First-principles data

Calculations on Sn on Ga's site next to interstitial N in wurtzite GaN (P63mc) (charge 0, C1 but nearly Cs symmetry, local vibrational mode: the 4th highest of 4, in a phonon gap) with DFT-r2SCAN (remark: its lab check passed, but had no case like this) yield a harmonic wavenumber ν̃ of 375 1/cm, a harmonic wavenumber after ¹⁴N → ¹⁵N isotopic substitution at the defect N atom of 370 1/cm and a harmonic wavenumber ν̃ with one nitrogen-14 atom 1.57 Å from the defect's nitrogen replaced by nitrogen-15 of 371 1/cm.
Calculations on the band of the Si-O stretch of O bonded to Hf and Si (mixed with the symmetric N-C stretch of CH3 bonded to N; the lower in wavenumber of 2 such; one mode per cell) at the reacting site after the step Hf-O-H* + SiH(NMe2)3 → Hf-O-SiH(NMe2)2* + HNMe2 (earlier: HfCl4 binds at O-H and loses Cl as HCl, then H2O replaces the grafted group's Cl with OH, releasing HCl (three times)) on low-cristobalite SiO2(101) (single-silanol coverage: 4.9 nm⁻²) (1.6 nm² cell) with DFT-PBEsol (remark: such values missed their lab check in r2SCAN+rVV10; the product may have lower forms) yield a band position (harmonic approximation) of 914 1/cm.
Calculations on the band of the twist of CH2 bonded to two C (the higher in wavenumber of 2 such; one mode per cell) at the reacting site after the step Ru(chd)(CO)3 → Ru(chd)(CO)2* + CO (chd = 1,3-cyclohexadiene) on (0001) surface of β-Si3N4 bearing 6.0 NH2 and 6.0 NH per square nanometer (1.5 nm² cell) with DFT-PBEsol (remark: such values missed their lab check in r2SCAN+rVV10; the product may have lower forms) yield a band position (harmonic approximation) of 1201 1/cm.
With DFT-PBEsol, we obtain for the band of the twist of NH2 bonded to Hf and Si (one mode per cell) at the reacting site after the step N-H* + Hf(NEtMe)4 → N-Hf(NEtMe)3* + HNEtMe on Si(100)-2×1 saturated with one NH2 and one H per dimer (NH2 groups aligned on one side of the row) (1.2 nm² cell) (remark: the product may have lower forms) a band position (harmonic approximation) of 905 1/cm.
Calculations on Na at the Sn position neighboring H in an interstitial position in α-SnO (#129) (charge 0, C1 symmetry, local vibrational mode: the highest of 3, mainly a stretch of O-H) with PBEsol at r2SCAN's lattice yield a harmonic wavenumber ν̃ of 3232 1/cm.
Calculations on the band of the bend of OH bonded to two La (mixed with the bend of OH bonded to three La; the 3rd highest in wavenumber of 3 such; one mode per cell) at the reacting site before the step O-H* + HfCl4 → O-HfCl3* + HCl on hydroxylated hexagonal La2O3(0001), with 10.0 OH per nm² (1.2 nm² cell) with r2SCAN+rVV10 (remark: such values missed their lab check in r2SCAN+rVV10; one of several forms of this termination) yield a band position (harmonic approximation) of 465 1/cm and a vibrational wavenumber in the harmonic approximation with hydrogen exchanged for deuterium of 364 1/cm.
Calculations on the band of the bend of CH bonded to two C and Ru (mixed with the C-C stretch of CH bonded to two C and Ru; the 4th highest in wavenumber of 7 such; 6 modes per cell) at the reacting site after the step RuCp2 → Ru(C5H5)* + C5H5* on Ru(0001) surface with a (2×2) overlayer of O in hcp hollows at 0.25 ML coverage (1.0 nm² cell) with r2SCAN+rVV10 (remark: such values missed their lab check in r2SCAN+rVV10; the product may have lower forms) yield an intensity-weighted mean harmonic frequency of 1037 1/cm.
Calculations on a substitutional C dopant neighboring a substitutional N dopant in diamond-cubic Ge (at the measured lattice, charge 0, C3v symmetry, local vibrational mode: the 3rd highest of 3) with DFT-HSE06 (remark: the cell may be too small) yield a harmonic mode frequency ω (64-site supercell, Brillouin zone sampled at one point) of 333 1/cm.
Calculations on the band of the O-H stretch of hydrogen-bonded OH bonded to Ga and In (one mode per cell) at the reacting site after the step O-AlCl2* + H2O → O-AlCl(OH)* + HCl (earlier: AlCl3 monomer binds at O-H and loses Cl as HCl) on amorphous InGaZnO4 with 6.9 OH per nm² (1.2 nm² cell) with DFT-PBEsol (remark: such values missed their lab check in r2SCAN+rVV10; one small patch, and a learned potential made the glass; the product may have lower forms) yield a band position (harmonic approximation) of 3027 1/cm.
With r2SCAN+rVV10, we obtain for the band of the torsion of OH bonded to Hf (mixed with the motion of the slab's own bonds; one mode per cell) at the reacting site before the step O-H* + Si2Cl6 → O-Si(SiCl3)Cl2* + HCl (SiCl3 = trichlorosilyl) on hydroxylated (-111) surface of monoclinic HfO2 with 2.3 terminal OH/nm² and 2.3 bridging OH/nm² (1.3 nm² cell) (remark: such values missed their lab check in r2SCAN+rVV10; less sure, as it couples to atoms that were held) a band position (harmonic approximation) of 552 1/cm.
Calculations on the band of the C-C stretch of CH bonded to two C and Mo (mixed with the bend of CH bonded to two C and two Mo; the highest in wavenumber of 3 such; 2 modes per cell) at the reacting site after the step aniline → NHPh* + H* (aniline dissociates at a bond to H) on bare molybdenum (110) substrate (1.1 nm² cell) with rev-vdW-DF2 (remark: such values missed their lab check in r2SCAN+rVV10; the product may have lower forms) yield an intensity-weighted mean harmonic frequency of 1393 1/cm.